Simulation summary

- La<sub>2</sub>NiGe (space group #38): DFT-r2SCAN formation energy -0.62 eV per atom
- SrPb<sub>2</sub>O<sub>3</sub> (space group #198): DFT-r2SCAN density-of-states mass of the electrons 2.25 mₑ, electron mass in the lightest direction 0.61 mₑ, electron mass in the heaviest direction 0.61 mₑ, electrons' distance to the next band at their edge 0.00 eV, density-of-states mass of the holes 0.31 mₑ, hole mass in the lightest direction 0.32 mₑ